Relaxed structures from a DFT study of interstitial O near the interface of SiO2 on the polar faces of GaN

They can include metastable forms and reference structures, such as a clean host or a free molecule. Learned potentials proposed many of the starting structures, and made any amorphous part.

A periodic cell (Ga79H6N75O74Si33, charge -1, net moment 1 μB), relaxed in r2SCAN:
267
Lattice="11.4786 0 0 -0.4415 11.4701 0 0.483 -0.349 25.1699" pbc="T T T"
N 2.248 8.869 0.418
N 8.418 7.23 0.485
N 4.544 11.126 0.585
N 9.325 4.205 0.685
N 6.202 4.902 0.731
N 3.175 5.754 0.698
N 0.066 6.498 0.699
N 5.369 8.025 0.665
N 1.827 0.473 0.839
N 0.958 3.49 0.835
N 10.656 9.583 0.809
N 7.669 10.364 0.804
N 10.257 1.212 0.895
N 7.14 1.943 0.884
N 4.056 2.749 0.961
Ga 10.202 7.755 1.244
Ga 4.024 9.36 1.204
Ga 3.666 0.903 1.33
Ga 7.963 5.461 1.258
Ga 1.828 7.077 1.252
Ga 7.15 8.563 1.312
Ga 0.972 10.104 1.317
Ga 6.708 0.127 1.37
Ga 8.916 2.454 1.428
Ga 2.708 4.02 1.435
Ga 11.067 4.757 1.352
Ga 4.947 6.221 1.365
Ga 0.509 1.726 1.491
Ga 5.827 3.208 1.523
Ga 9.395 10.907 1.475
N 7.991 5.516 3.245
N 1.835 7.055 3.228
N 10.183 7.789 3.225
N 4.029 9.33 3.199
N 6.685 0.137 3.325
N 3.619 0.909 3.307
N 11.08 4.738 3.303
N 4.923 6.271 3.302
N 7.123 8.552 3.259
N 0.958 10.083 3.269
N 0.519 1.698 3.404
N 8.88 2.46 3.374
N 5.804 3.213 3.432
N 2.703 3.995 3.363
N 9.344 10.863 3.395
Ga 1.853 0.398 3.946
Ga 0.054 6.537 3.892
Ga 8.436 7.28 3.934
Ga 5.349 8.063 3.922
Ga 2.287 8.822 3.917
Ga 10.67 9.555 3.93
Ga 4.476 11.094 3.95
Ga 10.219 1.192 4.003
Ga 7.12 1.916 4.007
Ga 4.02 2.693 4.002
Ga 0.934 3.494 3.995
Ga 9.307 4.262 3.961
Ga 6.249 5.017 3.991
Ga 3.154 5.787 3.953
Ga 7.56 10.329 3.963
N 1.83 0.401 5.886
N 10.207 1.186 5.938
N 7.093 1.927 5.938
N 4.009 2.7 5.948
N 0.926 3.478 5.921
N 9.295 4.266 5.906
N 6.228 5.019 5.936
N 3.161 5.772 5.895
N 0.049 6.53 5.851
N 8.42 7.294 5.891
N 5.351 8.057 5.888
N 2.28 8.82 5.867
N 10.662 9.568 5.874
N 7.539 10.33 5.91
N 4.465 11.099 5.907
Ga 0.519 1.679 6.546
Ga 8.858 2.471 6.528
Ga 11.075 4.748 6.539
Ga 1.82 7.033 6.51
Ga 10.192 7.79 6.521
Ga 0.95 10.092 6.516
Ga 9.319 10.843 6.503
Ga 6.666 0.141 6.578
Ga 3.58 0.9 6.568
Ga 5.784 3.232 6.575
Ga 2.684 4.001 6.562
Ga 7.978 5.53 6.606
Ga 4.909 6.29 6.606
Ga 7.101 8.556 6.594
Ga 4.037 9.318 6.569
N 8.828 2.476 8.445
N 1.821 7.016 8.43
N 9.309 10.847 8.433
N 6.659 0.15 8.529
N 3.565 0.9 8.519
N 0.521 1.659 8.489
N 5.769 3.247 8.521
N 2.655 4.003 8.494
N 11.068 4.723 8.475
N 10.175 7.795 8.462
N 4.031 9.317 8.521
N 0.946 10.096 8.455
N 7.957 5.535 8.563
N 4.906 6.294 8.573
N 7.088 8.563 8.564
Ga 10.174 1.196 8.989
Ga 10.658 9.586 9.046
Ga 3.979 2.727 9.092
Ga 9.296 4.235 9.134
Ga 0.055 6.526 9.069
Ga 2.237 8.785 9.102
Ga 1.81 0.37 9.205
Ga 7.085 1.956 9.152
Ga 0.906 3.447 9.168
Ga 3.126 5.768 9.202
Ga 8.432 7.31 9.232
Ga 7.571 10.355 9.169
Ga 4.45 11.101 9.168
Ga 6.199 5.007 9.277
Ga 5.329 8.068 9.294
N 10.13 1.241 10.86
N 3.931 2.748 10.988
N 0.05 6.53 10.957
N 2.205 8.741 10.982
N 10.644 9.673 10.965
N 7.057 1.962 11.097
N 0.855 3.391 11.14
N 9.282 4.223 11.05
N 3.129 5.741 11.126
N 7.617 10.395 11.112
N 4.426 11.118 11.146
N 8.449 7.332 11.22
N 1.826 0.348 11.254
N 6.183 4.987 11.292
N 5.306 8.117 11.318
Ga 11.052 4.772 11.635
Ga 9.421 10.97 11.596
Ga 6.675 0.17 11.726
Ga 3.62 1.004 11.652
Ga 0.362 1.554 11.661
Ga 8.847 2.451 11.68
Ga 10.295 7.838 11.653
Ga 5.668 3.138 11.773
Ga 2.626 3.976 11.814
Ga 8.011 5.492 11.816
Ga 1.766 6.995 11.801
Ga 3.827 9.371 11.765
Ga 7.143 8.649 11.908
Ga 0.973 9.925 11.928
Ga 4.831 6.282 11.966
O 11.248 8.778 12.985
O 10.996 0.353 13.11
O 4.992 2.14 13.27
H 2.607 3.873 13.339
H 1.8 7.023 13.333
O 2.46 9.807 13.304
O 11.106 5.315 13.36
O 6.663 -0.096 13.491
O 9.039 2.07 13.454
O 8.43 5.308 13.555
O 7.369 8.979 13.692
O 4.847 6.295 13.803
Si 9.909 0.957 14.226
Si 9.839 5.37 14.327
Si 7.129 10.414 14.404
O 8.576 11.149 14.698
Si 5.094 2.484 14.862
Si 2.709 9.52 14.911
O 6.232 3.656 14.966
O 3.438 8.104 15.087
Si 4.076 6.62 15.178
O 3.692 10.745 15.227
O 3.621 2.965 15.346
O 9.846 6.732 15.253
O 9.989 4.147 15.368
O 2.877 5.524 15.398
O 10.729 1.616 15.459
O 1.042 3.518 15.762
O 6.271 10.327 15.79
O 5.573 1.296 15.853
Si 2.57 4.032 15.954
O 1.463 9.564 15.956
Si 10.982 3.107 16.067
O 7.6 5.728 16.112
Si 4.94 11.181 16.133
Si 6.98 4.219 16.284
Si 8.756 6.857 16.428
O 4.993 6.666 16.553
O 8.359 8.435 16.637
O 8.02 3.131 16.876
O 10.574 9.907 16.893
Si 0.628 9.595 17.344
O 5.824 4.363 17.425
O 2.787 4.068 17.537
Si 9.108 9.585 17.514
O 10.527 3.11 17.643
O 4.494 10.85 17.644
O 8.186 10.901 17.791
Si 5.461 5.871 17.903
O 9.331 6.425 17.889
Si 8.982 3.091 18.187
O 0.705 8.193 18.198
O 1.171 10.783 18.343
O 6.79 6.394 18.721
Si 2.894 4.871 18.91
O 4.226 5.803 18.944
O 8.735 1.744 19.03
O 9.449 9.065 19.02
Si 8.158 0.247 19.137
O 1.607 5.828 19.114
Si 8.331 5.938 19.075
Si 5.054 -0.161 19.18
O 8.56 4.33 19.161
O 6.583 0.28 19.385
O 4.159 1.176 19.391
Si 1.12 7.314 19.513
Si 1.346 -0.146 19.864
O 3.002 3.688 19.988
O 1.723 1.411 20.111
O 4.17 10.028 20.094
O 2.373 8.059 20.21
O 10.837 11.056 20.215
Si 3.187 2.121 20.289
Si 9.61 10.019 20.327
O 8.311 10.957 20.447
O 8.754 6.617 20.475
O 11.374 7.087 20.585
Si 2.944 9.384 20.943
O 1.773 10.498 20.948
Si 9.942 7.335 21.302
O 9.775 8.935 21.495
O 3.874 2.205 21.745
O 5.311 0.055 22.335
O 3.224 8.953 22.49
Si 4.791 1.481 22.837
O 9.734 6.754 22.84
O 5.73 8.964 23.384
O 4.889 4.475 23.49
O 11.048 4.562 23.534
O 2.296 5.065 23.537
O 1.085 7.653 23.482
O 6.011 2.242 23.594
O 9.725 2.234 23.602
O 8.331 4.426 23.603
O 6.978 6.586 23.623
O 1.085 1.214 23.719
O 8.338 8.656 23.747
O 7.751 -0.235 23.774
O 4.267 6.912 23.775
Si 2.236 8.719 23.773
O 1.572 10.214 23.841
Ga 5.567 10.699 23.772
O 9.882 10.681 23.804
Ga 0.721 5.903 23.914
Si 8.538 7.072 23.902
O 3.669 1.011 23.98
Si 9.752 3.773 24.032
Ga 6.573 4.016 23.96
Ga 10.818 0.917 24.097
Si 3.746 5.394 24.072
Si 5.723 7.562 24.064
Si 8.415 10.183 24.203
Si 2.259 0.284 24.253
H 7.588 1.567 25.028
H 1.453 3.088 24.981
H 11.088 9.355 24.962
H 4.625 2.437 25.118

A periodic cell (Ga79H6N75O74Si33, net moment 2 μB), relaxed in r2SCAN:
267
Lattice="11.4786 0 0 -0.4415 11.4701 0 0.483 -0.349 25.1699" pbc="T T T"
N 2.246 8.871 0.426
N 8.416 7.231 0.49
N 4.542 11.129 0.591
N 9.322 4.206 0.695
N 6.199 4.904 0.74
N 3.173 5.756 0.707
N 0.064 6.5 0.707
N 5.367 8.027 0.672
N 1.826 0.475 0.846
N 0.956 3.492 0.844
N 10.654 9.584 0.816
N 7.666 10.365 0.812
N 10.255 1.214 0.903
N 7.137 1.945 0.892
N 4.054 2.751 0.969
Ga 10.198 7.756 1.243
Ga 4.022 9.363 1.203
Ga 3.664 0.905 1.329
Ga 7.96 5.462 1.259
Ga 1.826 7.08 1.254
Ga 7.148 8.565 1.312
Ga 0.97 10.107 1.317
Ga 6.706 0.128 1.371
Ga 8.914 2.455 1.43
Ga 2.706 4.023 1.438
Ga 11.065 4.759 1.353
Ga 4.945 6.224 1.368
Ga 0.506 1.727 1.493
Ga 5.825 3.211 1.527
Ga 9.392 10.909 1.477
N 1.834 7.058 3.238
N 10.181 7.792 3.232
N 4.028 9.333 3.207
N 6.684 0.14 3.331
N 3.618 0.912 3.314
N 11.078 4.74 3.311
N 7.989 5.518 3.253
N 4.921 6.274 3.311
N 7.121 8.555 3.265
N 0.956 10.087 3.275
N 0.517 1.701 3.411
N 8.879 2.461 3.382
N 5.802 3.215 3.441
N 2.702 3.998 3.372
N 9.343 10.865 3.402
Ga 1.852 0.401 3.945
Ga 0.051 6.539 3.889
Ga 8.434 7.283 3.932
Ga 5.348 8.066 3.921
Ga 2.285 8.826 3.915
Ga 10.669 9.559 3.928
Ga 4.476 11.098 3.949
Ga 10.218 1.193 4.004
Ga 7.119 1.917 4.008
Ga 4.019 2.696 4.003
Ga 0.933 3.496 3.994
Ga 9.305 4.263 3.958
Ga 6.247 5.019 3.991
Ga 3.152 5.79 3.952
Ga 7.559 10.331 3.962
N 1.831 0.405 5.893
N 10.207 1.187 5.946
N 7.092 1.929 5.945
N 0.927 3.479 5.929
N 9.292 4.267 5.911
N 6.225 5.022 5.946
N 3.159 5.776 5.906
N 0.048 6.532 5.858
N 8.417 7.296 5.896
N 5.349 8.059 5.897
N 2.28 8.825 5.875
N 10.663 9.572 5.879
N 7.54 10.333 5.918
N 4.466 11.103 5.914
N 4.009 2.704 5.958
Ga 0.519 1.68 6.546
Ga 8.858 2.471 6.528
Ga 11.072 4.746 6.528
Ga 1.818 7.04 6.499
Ga 10.188 7.797 6.51
Ga 0.949 10.098 6.512
Ga 9.32 10.845 6.503
Ga 6.668 0.143 6.578
Ga 3.581 0.903 6.566
Ga 5.785 3.232 6.574
Ga 2.683 4.003 6.558
Ga 7.978 5.531 6.602
Ga 4.908 6.294 6.602
Ga 7.1 8.56 6.592
Ga 4.039 9.324 6.566
N 1.819 7.024 8.436
N 9.316 10.845 8.444
N 6.663 0.15 8.536
N 3.568 0.905 8.525
N 0.524 1.661 8.497
N 8.83 2.473 8.451
N 5.771 3.247 8.528
N 2.654 4.008 8.509
N 11.065 4.719 8.473
N 10.171 7.802 8.459
N 4.036 9.323 8.528
N 0.949 10.104 8.462
N 7.957 5.535 8.568
N 4.902 6.295 8.593
N 7.087 8.564 8.569
Ga 10.178 1.195 8.991
Ga 0.039 6.524 9.027
Ga 10.664 9.586 9.046
Ga 3.985 2.727 9.091
Ga 9.293 4.231 9.13
Ga 2.242 8.802 9.083
Ga 1.818 0.379 9.21
Ga 7.089 1.955 9.153
Ga 0.902 3.446 9.167
Ga 3.119 5.774 9.174
Ga 8.429 7.311 9.225
Ga 7.575 10.356 9.171
Ga 4.455 11.11 9.172
Ga 6.203 5.003 9.276
Ga 5.333 8.075 9.297
N 10.139 1.237 10.865
N 0.04 6.526 10.921
N 3.939 2.754 10.989
N 2.217 8.751 10.98
N 10.652 9.669 10.981
N 7.063 1.96 11.104
N 9.29 4.218 11.053
N 7.628 10.392 11.118
N 0.857 3.395 11.151
N 3.138 5.738 11.156
N 8.449 7.328 11.218
N 4.434 11.123 11.153
N 1.841 0.359 11.265
N 6.187 4.983 11.296
N 5.311 8.119 11.326
Ga 11.053 4.772 11.631
Ga 9.424 10.973 11.614
Ga 6.686 0.168 11.737
Ga 3.641 1.015 11.689
Ga 0.367 1.551 11.67
Ga 8.853 2.446 11.687
Ga 1.737 7.021 11.668
Ga 10.282 7.83 11.652
Ga 5.677 3.133 11.779
Ga 2.627 3.954 11.817
Ga 8.016 5.49 11.813
Ga 3.844 9.382 11.774
Ga 7.15 8.65 11.915
Ga 0.983 9.954 11.942
Ga 4.866 6.29 11.982
O 11.308 8.716 12.961
O 11.006 0.344 13.116
O 4.975 2.108 13.262
H 2.624 3.854 13.343
O 11.118 5.428 13.33
H 1.821 6.835 13.261
O 2.445 9.817 13.297
O 6.669 -0.12 13.496
O 9.044 2.054 13.455
O 8.461 5.309 13.544
O 7.379 8.959 13.699
O 4.874 6.277 13.809
Si 9.914 0.945 14.235
Si 9.859 5.402 14.331
Si 7.139 10.394 14.415
O 8.589 11.129 14.689
Si 5.095 2.459 14.861
O 6.231 3.637 14.943
Si 2.697 9.508 14.907
O 3.361 8.049 14.997
Si 4.066 6.599 15.165
O 3.731 10.687 15.212
O 3.625 2.941 15.345
O 10.037 4.148 15.319
O 2.869 5.49 15.338
O 9.85 6.749 15.262
O 10.724 1.607 15.469
O 5.575 1.27 15.844
O 1.054 3.488 15.754
O 6.29 10.311 15.802
Si 2.574 4.012 15.949
O 1.47 9.566 15.962
Si 10.989 3.101 16.065
O 7.588 5.744 16.074
Si 4.952 11.156 16.142
Si 6.973 4.232 16.258
Si 8.742 6.869 16.427
O 4.952 6.682 16.549
O 8.354 8.445 16.633
O 8.027 3.16 16.85
O 10.578 9.902 16.885
O 5.809 4.38 17.387
Si 0.627 9.593 17.353
O 2.794 4.1 17.523
Si 9.111 9.591 17.514
O 10.52 3.134 17.631
O 4.483 10.838 17.645
O 8.195 10.91 17.78
Si 5.448 5.879 17.895
O 9.316 6.421 17.88
Si 8.973 3.106 18.175
O 0.705 8.186 18.194
O 1.169 10.78 18.349
O 6.782 6.403 18.698
Si 2.892 4.877 18.914
O 4.225 5.808 18.946
O 8.724 1.755 19.005
O 9.451 9.071 19.018
Si 8.159 0.254 19.126
O 1.603 5.827 19.124
Si 8.318 5.944 19.072
Si 5.053 -0.17 19.184
O 8.541 4.336 19.154
O 6.583 0.274 19.368
O 4.158 1.167 19.395
Si 1.113 7.315 19.519
Si 1.347 -0.144 19.871
O 3.009 3.681 19.972
O 1.721 1.414 20.108
O 4.175 10.018 20.097
O 2.363 8.064 20.216
O 10.842 11.052 20.225
Si 3.188 2.116 20.291
Si 9.607 10.024 20.329
O 8.314 10.972 20.437
O 8.739 6.624 20.469
O 11.361 7.091 20.581
Si 2.945 9.384 20.948
O 1.784 10.509 20.953
Si 9.929 7.338 21.301
O 9.756 8.937 21.497
O 3.87 2.208 21.748
O 5.309 0.06 22.336
O 3.223 8.952 22.496
Si 4.787 1.485 22.84
O 9.724 6.753 22.837
O 5.726 8.967 23.39
O 4.885 4.476 23.499
O 11.045 4.564 23.545
O 2.292 5.064 23.547
O 1.08 7.655 23.49
O 6.007 2.245 23.601
O 9.718 2.235 23.614
O 8.329 4.432 23.616
O 6.971 6.585 23.629
O 1.082 1.217 23.728
O 7.749 -0.233 23.783
O 4.261 6.915 23.783
Si 2.233 8.72 23.776
O 8.335 8.654 23.757
O 1.57 10.215 23.849
Ga 5.565 10.702 23.77
O 9.88 10.68 23.813
Ga 0.718 5.905 23.917
Si 8.533 7.069 23.904
O 3.668 1.013 23.987
Si 9.749 3.775 24.04
Ga 6.57 4.019 23.963
Ga 10.814 0.918 24.099
Si 3.743 5.395 24.078
Si 5.719 7.564 24.067
Si 8.412 10.183 24.209
Si 2.257 0.286 24.257
H 7.585 1.571 25.036
H 1.451 3.09 24.99
H 11.084 9.357 24.969
H 4.625 2.441 25.125

A periodic cell (Ga79H6N75O74Si33, charge -2), relaxed in r2SCAN:
267
Lattice="11.4786 0 0 -0.4415 11.4701 0 0.483 -0.349 25.1699" pbc="T T T"
N 2.237 8.872 0.409
N 8.408 7.235 0.478
N 4.533 11.127 0.575
N 9.313 4.208 0.671
N 6.192 4.905 0.722
N 3.166 5.756 0.688
N 0.054 6.501 0.686
N 5.359 8.026 0.655
N 1.814 0.474 0.829
N 0.947 3.493 0.824
N 10.645 9.585 0.797
N 7.656 10.366 0.79
N 10.245 1.217 0.883
N 7.127 1.946 0.873
N 4.044 2.752 0.952
Ga 1.817 7.078 1.247
Ga 10.191 7.757 1.24
Ga 4.013 9.361 1.201
Ga 3.653 0.905 1.325
Ga 11.055 4.76 1.346
Ga 7.953 5.464 1.256
Ga 7.139 8.566 1.307
Ga 0.959 10.106 1.312
Ga 6.696 0.13 1.365
Ga 8.903 2.459 1.421
Ga 2.696 4.023 1.431
Ga 4.936 6.223 1.362
Ga 0.497 1.73 1.484
Ga 5.814 3.211 1.518
Ga 9.383 10.91 1.466
N 7.977 5.518 3.235
N 1.823 7.055 3.216
N 10.169 7.79 3.213
N 7.109 8.553 3.247
N 4.016 9.33 3.189
N 6.669 0.141 3.313
N 3.605 0.911 3.296
N 11.066 4.739 3.291
N 4.91 6.272 3.294
N 0.944 10.084 3.257
N 0.506 1.702 3.391
N 8.865 2.466 3.36
N 5.79 3.216 3.423
N 2.689 3.997 3.355
N 9.329 10.866 3.38
Ga 1.838 0.4 3.942
Ga 0.041 6.538 3.889
Ga 8.423 7.282 3.931
Ga 5.336 8.064 3.923
Ga 2.273 8.821 3.912
Ga 10.654 9.557 3.924
Ga 4.46 11.096 3.948
Ga 10.205 1.197 3.993
Ga 7.106 1.919 4.003
Ga 4.006 2.695 4.002
Ga 0.919 3.497 3.994
Ga 9.294 4.266 3.96
Ga 6.237 5.019 3.993
Ga 3.141 5.788 3.954
Ga 7.543 10.33 3.955
N 0.036 6.53 5.838
N 1.813 0.402 5.873
N 10.19 1.194 5.917
N 7.076 1.929 5.928
N 3.994 2.699 5.941
N 0.91 3.48 5.913
N 9.28 4.273 5.898
N 6.215 5.021 5.932
N 3.146 5.772 5.889
N 8.403 7.296 5.879
N 5.336 8.057 5.88
N 2.265 8.817 5.852
N 10.643 9.569 5.856
N 7.515 10.329 5.891
N 4.445 11.098 5.897
Ga 0.501 1.679 6.543
Ga 8.842 2.477 6.525
Ga 11.061 4.753 6.546
Ga 1.803 7.033 6.515
Ga 10.178 7.79 6.521
Ga 0.933 10.089 6.51
Ga 9.295 10.85 6.484
Ga 6.648 0.142 6.572
Ga 3.56 0.899 6.571
Ga 5.768 3.234 6.579
Ga 2.668 4.001 6.565
Ga 7.965 5.536 6.615
Ga 4.894 6.291 6.612
Ga 7.087 8.556 6.598
Ga 4.018 9.315 6.57
N 8.808 2.486 8.435
N 1.803 7.011 8.426
N 10.162 7.792 8.444
N 0.927 10.086 8.429
N 9.271 10.864 8.39
N 6.634 0.154 8.514
N 3.54 0.896 8.516
N 0.5 1.655 8.477
N 5.75 3.251 8.52
N 2.64 3.998 8.488
N 11.054 4.726 8.473
N 4.012 9.311 8.512
N 7.946 5.544 8.565
N 4.892 6.294 8.569
N 7.075 8.56 8.559
Ga 10.15 1.197 8.978
Ga 10.62 9.599 9.034
Ga 7.069 1.957 9.149
Ga 3.961 2.725 9.097
Ga 9.282 4.242 9.14
Ga 0.039 6.535 9.098
Ga 2.21 8.779 9.116
Ga 1.776 0.347 9.204
Ga 0.89 3.443 9.17
Ga 3.108 5.767 9.212
Ga 7.551 10.358 9.155
Ga 4.43 11.093 9.163
Ga 6.188 5.014 9.287
Ga 8.439 7.321 9.259
Ga 5.312 8.068 9.303
N 10.106 1.246 10.848
N 10.607 9.675 10.896
N 3.919 2.727 10.994
N 0.034 6.523 10.977
N 2.188 8.728 10.985
N 7.044 1.962 11.087
N 0.844 3.377 11.133
N 9.27 4.225 11.053
N 3.121 5.726 11.118
N 7.585 10.4 11.093
N 4.409 11.109 11.133
N 1.786 0.312 11.236
N 8.462 7.345 11.236
N 6.181 4.99 11.296
N 5.292 8.116 11.318
Ga 9.41 10.954 11.537
Ga 3.563 0.966 11.586
Ga 11.047 4.773 11.634
Ga 6.651 0.171 11.717
Ga 0.346 1.537 11.653
Ga 8.834 2.453 11.676
Ga 5.659 3.14 11.773
Ga 2.612 3.974 11.812
Ga 8.017 5.513 11.826
Ga 10.343 7.918 11.759
Ga 3.792 9.364 11.783
Ga 1.725 7.01 11.867
Ga 7.138 8.646 11.896
Ga 4.807 6.281 11.963
Ga 0.865 9.828 11.967
O 10.991 0.364 13.096
O -0.018 8.585 13.06
O 5.047 2.191 13.292
H 2.599 3.846 13.338
O 2.55 9.782 13.307
O 11.145 5.219 13.385
H 2.025 6.865 13.357
O 6.663 -0.083 13.486
O 9.038 2.088 13.455
O 8.463 5.323 13.564
O 7.374 8.994 13.681
O 4.869 6.297 13.809
Si 9.913 0.967 14.211
Si 9.873 5.358 14.335
Si 7.136 10.427 14.391
O 8.577 11.166 14.7
Si 5.13 2.507 14.876
Si 2.746 9.51 14.914
O 6.261 3.681 15.011
Si 4.108 6.619 15.188
O 3.491 8.111 15.153
O 9.887 6.72 15.267
O 3.691 10.761 15.269
O 10.74 1.622 15.448
O 3.652 2.97 15.367
O 9.996 4.155 15.412
O 2.907 5.527 15.428
O 1.064 3.517 15.778
O 6.286 10.333 15.785
O 5.603 1.308 15.863
Si 2.593 4.033 15.962
O 1.49 9.56 15.956
Si 11.002 3.103 16.071
Si 4.962 11.194 16.136
O 7.642 5.721 16.156
Si 7.018 4.215 16.326
Si 8.802 6.852 16.441
O 5.042 6.64 16.56
O 8.392 8.429 16.648
O 8.048 3.111 16.908
O 10.595 9.921 16.907
Si 0.653 9.597 17.332
O 5.873 4.353 17.481
Si 9.13 9.587 17.52
O 2.808 4.064 17.551
O 10.563 3.087 17.657
O 4.548 10.864 17.661
O 8.201 10.898 17.812
Si 5.499 5.868 17.92
O 9.373 6.435 17.912
Si 9.023 3.082 18.207
O 0.72 8.2 18.203
O 1.2 10.783 18.339
O 6.824 6.399 18.747
Si 2.922 4.881 18.912
O 4.253 5.813 18.953
O 9.473 9.065 19.029
O 8.774 1.741 19.063
O 1.636 5.838 19.119
Si 8.367 5.94 19.085
Si 5.087 -0.15 19.193
Si 8.186 0.248 19.159
O 8.607 4.332 19.174
O 6.613 0.292 19.425
O 4.187 1.186 19.403
Si 1.14 7.322 19.514
Si 1.369 -0.136 19.851
O 3.03 3.703 19.998
O 1.74 1.425 20.089
O 4.194 10.035 20.102
O 2.387 8.075 20.216
O 10.863 11.062 20.211
Si 3.203 2.131 20.285
Si 9.642 10.019 20.332
O 8.781 6.618 20.491
O 8.34 10.951 20.466
O 11.4 7.081 20.592
Si 2.961 9.4 20.945
O 1.799 10.524 20.946
Si 9.971 7.337 21.311
O 9.818 8.938 21.503
O 3.866 2.207 21.753
O 5.307 0.056 22.334
O 3.228 8.968 22.496
Si 4.784 1.479 22.838
O 9.749 6.761 22.851
O 5.732 8.964 23.373
O 4.881 4.476 23.481
O 11.043 4.558 23.521
O 2.289 5.07 23.525
O 1.085 7.653 23.468
O 6.003 2.244 23.592
O 9.718 2.237 23.586
O 8.322 4.424 23.585
O 6.978 6.59 23.614
O 1.077 1.216 23.706
O 8.338 8.661 23.729
O 7.742 -0.233 23.759
O 4.265 6.912 23.762
Si 2.229 8.724 23.769
O 1.555 10.215 23.831
Ga 5.558 10.696 23.77
O 9.872 10.688 23.792
Ga 0.712 5.904 23.906
Si 8.538 7.079 23.898
O 3.661 1.006 23.976
Si 9.743 3.775 24.021
Ga 6.565 4.02 23.957
Ga 10.809 0.922 24.089
Si 3.739 5.396 24.064
Si 5.72 7.563 24.056
Si 2.247 0.284 24.246
Si 8.405 10.187 24.192
H 7.573 1.57 25.018
H 1.442 3.093 24.97
H 11.078 9.356 24.95
H 4.612 2.443 25.109
